{"formula": "NiPdSb4", "sg": "P21/c", "xc": "HSE06", "theoretical band gap [eV]": 0.0}
{"formula": "Cd5Se3Te2", "sg": "I-4m2", "xc": "HSE06", "volume [Å³ per atom]": 31}
{"formula": "Rh (rhodium)", "case": "(001) slab, ~9 Å thick, outermost Rh replaced by Pt", "xc": "PBEsol", "work function [eV]": 5.7}
{"formula": "(110)-oriented InAu3Pd surface", "sg": "Cmcm", "case": "8.0 Å slab", "xc": "r2SCAN", "work function [eV]": 4.7}
{"formula": "Fe5Co6Al", "sg": "Immm", "case": "(001) surface, 11.9 Å film", "xc": "PBEsol", "surface energy [J/m²]": 2.8}
{"formula": "Cu2LiKCl4", "sg": "I222", "case": "Li_Cu^0, 32 atoms per supercell, pure elements as reference", "xc": "r2SCAN+D3(BJ)", "formation energy [eV]": -2.6}
{"formula": "Co3RhRu3", "sg": "R3m", "xc": "PET-OMat-S (machine-learned potential)", "bulk modulus [GPa]": 225}
{"formula": "RbCsTeSe", "sg": "P3m1", "case": "Sb_Te, substituted fraction x = 1/9", "xc": "LDA", "net spin moment of the cell [μB]": 1.017, "largest spin moment on one atom [μB]": 0.245}
{"formula": "CuAuPt2", "sg": "P63/mmc", "xc": "PET-MAD-S 1.6 (machine-learned potential)", "volume [Å³ per atom]": 15}
{"formula": "Al4In4As5Sb3", "sg": "Cm", "case": "Al_As^0 (site 3 of 5), 32 atoms per supercell, pure elements as reference", "xc": "PET-OMAD-S (machine-learned potential)", "formation energy [eV]": 1.9}
{"formula": "BiCuCa", "sg": "F-43m", "xc": "optB88-vdW", "remark": "doubtful: it includes the strain energy of another functional's geometry", "formation energy [eV per atom]": -0.5}
{"formula": "Ca10N4Se3S", "sg": "P1", "xc": "HSE06", "mean distance from S to its 7 nearest neighbours [Å]": 2.917}